CuGeF4 [C2/c, No. 15], under 3 GPa
functional: HSE06 hybrid DFT
volume: 13.0 Å³/atom

Li2MgSi [F-43m]
functional: r2SCAN meta-GGA
volume: 15.9 Å³/atom

Ti2FePd9 [P4/mmm]
functional: DFT (PBEsol)
volume: 14.3 Å³/atom

HfTi2CrC2N2 [Cm, No. 8], Cm ordered phase, 54% dissimilar pairs
functional: DFT (PBEsol)
volume: 9.9 Å³/atom

CuW5 [C2/m, No. 12]
functional: DFT (PBEsol)
volume: 15.3 Å³/atom

TaMo2W3Al2 [C2]
functional: r2SCAN meta-GGA
volume: 15.6 Å³/atom

ZrNb9 [P4/mmm]
functional: SevenNet-l3i5 (machine-learned potential)
volume: 18.8 Å³/atom

CoCaSb2 [P4/nmm, No. 129]
functional: DFT (PBEsol)
volume: 22.3 Å³/atom

NiFe2Si [P4/mmm, No. 123]
functional: r2SCAN meta-GGA
volume: 11.2 Å³/atom

ordered AlTe0.5S0.5 [P4/mmm, No. 123]
functional: PET-OMat-S (machine-learned potential)
volume: 21.8 Å³/atom

SbVO4 [I4_1/a, No. 88]
functional: PET-OMAD-S+D3(BJ) (machine-learned potential)
volume: 11.7 Å³/atom

Pt2CoTi3Si3 [P3m1, No. 156], (0001) plane strained biaxially by +2%
functional: r2SCAN meta-GGA
volume: 16.6 Å³/atom